Crystal & Space group & Case & Theory & Remark & Result \\
\hline
Ga3Al5N7As & P3m1 & - & HSE06 & doubtful: it includes the strain energy of another functional's geometry & E$_f$ -1.0 eV/atom \\
monoclinic ordered Hf$_{0.25}$Ti$_{0.75}$Se$_2$ & C2/m & 1 GPa & vdW-DF2 & - & N(E) within ~0.4 eV of E$_F$ 0.292 states/eV per atom \\
monoclinic ordered Cd$_{0.6}$Zn$_{0.4}$S$_{0.2}$Te$_{0.8}$ & Cm & - & HSE06 & - & a-axis lattice constant 14.66 Å; b 4.419 Å; unit-cell parameter c 10.82 Å; crystal density 5.494 g/cm^3; mean nearest-neighbor separation 2.616 Å; conventional unit cell angle β 119.4 ° \\
orthorhombic W$_2$TiMoTe$_8$ & Pmm2 & - & r²SCAN+rVV10 & - & calculated electronic band gap 0.0 eV \\
orthorhombic Mo$_2$TiVSe$_8$ & Pmm2 & - & r²SCAN+D3(BJ) & - & atomic volume 21 Å³ per atom \\
trigonal SnSi$_3$CGe$_3$ & P3m1 & - & GFN1-xTB (tight binding) & - & bulk modulus K 85 GPa \\
CH3F2NOS & P-1 & +2% biaxial strain in the (100) plane & r²SCAN+D3(BJ) & - & elastic strain energy 0.454 meV/atom; avg. in-plane stress (+ = tension) 0.311 GPa \\
orthorhombic ordered AlP$_{0.4}$Sb$_{0.6}$ & Imm2 & - & r²SCAN0 & - & calculated lowest direct bandgap 1.822 eV \\